rhombohedral TiWCSi (space group R3m, rhombohedral) was studied in MACE-MPA-0 (machine-learned potential), where its ΔEf equals -0.4 eV atom⁻¹.

tetragonal BaSnCl4 (space group P4/mmm, tetragonal) was studied in PET-MAD-S 1.6 (machine-learned potential), where its ΔEf equals -2.0 eV atom⁻¹.

hexagonal V2MoSe4Te2 (space group P-6m2, hexagonal) was studied in rev-vdW-DF2, where its ΔEf equals -0.5 eV atom⁻¹.

monoclinic Y4CoPtPd (space group P2/m, monoclinic) was studied in SevenNet-l3i5 (machine-learned potential), where its ΔEf equals -0.7 eV atom⁻¹.

In experiments on GaPO4 (trigonal, P3121), the formation enthalpy is -1413 kJ/mol. Within LDA, CrVO4-type gallium(III) phosphate (remark: doubtful: it includes the strain energy of another functional's geometry) is found to have a ΔEf of -2.4 eV atom⁻¹.

orthorhombic ZnSn2Se3 (space group Immm, orthorhombic) was studied in HSE06 (remark: doubtful: it includes the strain energy of another functional's geometry), where its ΔEf equals -0.4 eV atom⁻¹.

Within r²SCAN, Cd3PbS4 (space group Pm-3m) is found to have a ΔEf of -0.6 eV atom⁻¹.

Within BLYP, tetragonal Hf2VSi2 (space group P4/mbm, tetragonal) is found to have a ΔEf of -0.5 eV atom⁻¹.

Na6O2ClBr (space group Cmmm) was studied in PBEsol, where its ΔEf equals -1.5 eV atom⁻¹.

Within PBEsol, Mn4NiCu5 (space group P3m1) (remark: not the ground state; doubtful) is found to have a ΔEf of 0.1 eV atom⁻¹.

tetragonal CsAgCdTe2 (space group I-4m2, tetragonal) was studied in r²SCAN, where its ΔEf equals -0.7 eV atom⁻¹.

BeZn6S7 (space group R3m) was studied in PBEsol, where its ΔEf equals -0.8 eV atom⁻¹.

Within PBEsol, hexagonal Cu2Sn (space group P63/mmc, hexagonal) is found to have a ΔEf of 0.1 eV atom⁻¹.

Within PBEsol, cubic FeIrPdGa (space group F-43m, cubic) is found to have a ΔEf of -0.2 eV atom⁻¹.

Within SCAN+rVV10, monoclinic AuHgF5 (space group C2/m, monoclinic) (remark: doubtful: it includes the strain energy of another functional's geometry) is found to have a ΔEf of -1.2 eV atom⁻¹.

Within r2SCAN+rVV10, trigonal ReV2S2Se4 (space group P3m1, trigonal) is found to have a ΔEf of -0.7 eV atom⁻¹.

Within r²SCAN, trigonal Sr3Sc2TiO9 (space group P-3m1, trigonal) is found to have a ΔEf of -3.2 eV atom⁻¹.

When In2Te3 (cubic, F-43m) is measured, the formation enthalpy is -191 kJ/mol. tetragonal indium sesquitelluride (space group I41md, tetragonal) was studied in r²SCAN, where its ΔEf equals -0.4 eV atom⁻¹.

rhombohedral MgVF6 (space group R-3, rhombohedral) was studied in GAM (remark: doubtful: it includes the strain energy of another functional's geometry), where its ΔEf equals -3.0 eV atom⁻¹.

Within PBEsol, Ag3BiSe4 (space group Pc) is found to have a ΔEf of 0.0 eV atom⁻¹.

monoclinic BaCaAl2O5 (space group Cm, monoclinic) was studied in r²SCAN (remark: doubtful: it includes the strain energy of another functional's geometry), where its ΔEf equals -3.2 eV atom⁻¹.

Within r²SCAN, orthorhombic Mn5Ir (space group Amm2, orthorhombic) is found to have a ΔEf of 0.4 eV atom⁻¹.

Within rev-vdW-DF2, monoclinic W4PtS10 (space group C2/m, monoclinic) is found to have a ΔEf of -0.7 eV atom⁻¹.

rhombohedral GaB4P5 (space group R3m, rhombohedral) was studied in PET-MAD-S 1.6 (machine-learned potential), where its ΔEf equals -0.3 eV atom⁻¹.